Q: What does r²SCAN+SOC give for the Ta6RhPt5 (001) surface (space group Immm) (17.8 Å thick layer)?
A: The work function is 4.5 eV.

Task: estimate the DFT (PBEsol) result for the (110) surface of Ti3AuAl2 (space group P4/mmm) (6.0 Å film).
Answer: work function 4.2 eV

Q: What does rev-vdW-DF2 give for the Au5Ag6Cu (001) surface (space group Immm) (12.0 Å thick layer)?
A: The work function is 4.9 eV.

Q: What does DFT (PBEsol) give for the (110) surface of MoMn2Al (space group Fm-3m) (4.1 Å film) (remark: doubtful)?
A: The work function is 4.8 eV.